Computed values

According to r2SCAN+rVV10, monoclinic TaO₂ (No. 12) has an E_form of -2.87 eV per atom.